{"formula": "CSi7", "sg": "P-43m", "xc": "PET-OMat-S (machine-learned potential)", "cell volume per atom [Å3/atom]": 17.5}
{"formula": "(110) B3 magnesium telluride surface", "case": "4.6-Å-thick slab", "xc": "DFT-PBE", "avg. NN distance rNN [Å]": 2.735, "distance between the top and bottom atomic planes of the slab [Å]": 2.730, "minimum nearest-neighbour distance [Å]": 2.735}
{"formula": "antimony tritelluride", "sg": "R-3m", "case": "2D form, number of layers: 3", "xc": "MACE-MPA-0+D3(BJ) (machine-learned potential)", "cleavage energy [J/m2]": 0.51}
{"formula": "rock-salt strontium monoselenide", "observed": "band gap = 3.81 eV (NaCl type, single crystal, 2 K, indirect, X conduction band to Gamma valence band)", "xc": "PBEsol+D3(BJ)", "theoretical electronic band gap [eV]": 1.92}
{"formula": "Sc2BiO4Br", "sg": "P4/mmm", "xc": "DFT-PBEsol", "lattice parameter a [Å]": 3.887, "c lattice constant [Å]": 9.520, "ρ_calc [g/cc]": 5.113, "avg. NN distance rNN [Å]": 2.170, "minimum nearest-neighbour distance [Å]": 2.049}
{"formula": "MgO", "case": "(10-10) film, about 14 Å thick", "xc": "HSE06@PBE", "electron affinity (EA) [eV]": 2.27}
{"formula": "CrNbP2W2", "sg": "P4mm", "xc": "DFT (r2SCAN)", "N(E) within ~0.4 eV of EF [states/eV per atom]": 0.480}
{"formula": "GeO4Ti", "sg": "Cmmm", "case": "neutral O vacancy (V(O)) (next to 1 Ge and 2 Ti), supercell of 24 atoms", "xc": "hybrid DFT (HSE06)", "theoretical largest gap near EF [eV]": 2.230, "theoretical E_gap (HOMO-LUMO) [eV]": 2.230}
{"formula": "Sc2AlInN4", "sg": "Pmmm", "xc": "DFT (LDA)", "cell volume per atom [Å3/atom]": 10.6}
{"formula": "(001) Pd4Se surface", "sg": "P-421c", "case": "11.3-Å-thick slab", "xc": "DFT-PBEsol", "avg. NN distance rNN [Å]": 2.445, "distance between the top and bottom atomic planes of the slab [Å]": 9.763, "minimum nearest-neighbour distance [Å]": 2.412}
{"formula": "strontium boride", "sg": "Pm-3m", "case": "neutral B vacancy (V(B)), supercell of 56 atoms", "xc": "DFT (r2SCAN)", "average displacement of first-nearest-neighbor atoms away from the defect site [Å]": 0.057, "maximum change in position of a host atom [Å]": 0.072}
{"formula": "SeTeW", "sg": "P63mc", "case": "2D form, number of layers: 2", "xc": "HSEsol", "remark": "doubtful", "ionization potential (IP) [eV]": 4.42}
{"formula": "berndtite (tin(IV) sulfide)", "sg": "P-3m1", "case": "2D form, number of layers: 4", "observed": "SnS2 (P-3m1): ionisation energy = 6.44 eV (single crystal, 300 K, slight surface contamination, possible band bending, XPS)", "xc": "HSE03", "ionization potential (IP) [eV]": 7.10}
{"formula": "Cd3MgO8Zn4", "sg": "P3m1", "xc": "MACE-MPA-0 (machine-learned potential)", "B0 [GPa]": 106}
{"formula": "(010) HfO4Sn surface", "sg": "Cmmm", "case": "3.4-Å-thick slab", "xc": "DFT-PBEsol", "surface energy σ [J/m2]": 2.09}
{"formula": "GaAl2N3", "sg": "P3m1", "case": "neutral N vacancy (site 5 of 6), 48-atom cell, from the pure elements", "xc": "MACE-MPA-0+D3(BJ) (machine-learned potential)", "formation energy [eV]": 5.61}
{"formula": "Ga2Al3As2Sb3", "sg": "Cm", "xc": "DFT-PBE", "minimum nearest-neighbour distance [Å]": 2.491}
{"formula": "(110) CoFe2Ni surface", "sg": "P4/mmm", "case": "8.2-Å-thick slab", "xc": "revPBE", "N(E) within ~0.2 eV of EF [states/eV per atom]": 0.711, "spin polarisation near the Fermi level [%]": -65.02, "largest on-site spin moment [Bohr magnetons]": 3.026}
{"formula": "MoS3Se2TeW2", "case": "2D form", "xc": "DFT-PBEsol", "ΔHf [eV per atom]": -0.69}
{"formula": "ordered TiSi0.5Ge0.5", "sg": "Pmmm", "case": "As at the Ge position (As(Ge)), 1 in every 8 substituted", "xc": "DFT-PBEsol", "substitution energy [eV]": -0.24}
{"formula": "(100) ordered Sn0.5Si0.5O2 surface", "sg": "Pmn21", "case": "9.0-Å-thick slab", "xc": "MACE-MPA-0 (machine-learned potential)", "surface energy σ [J/m2]": 1.10}
{"formula": "(111) fluorite-type cobalt disilicide surface", "sg": "Fm-3m", "case": "15.5-Å-thick slab", "xc": "DFT-PBE", "D(EF) [states/eV per atom]": 0.486}
{"formula": "(0001) t-tellurium surface", "case": "21.8-Å-thick slab", "observed": "Te (P3121): work function = 4.73 eV (approximate, photoelectric threshold)", "xc": "DFT (LDA)", "electron work function [eV]": 5.00}
{"formula": "NbSe3TeW", "sg": "P3m1", "case": "neutral W vacancy (V(W)), 24-atom host supercell, chemical potentials taken from the elemental phases", "xc": "PBE+D3(BJ)", "formation energy [eV]": 4.54}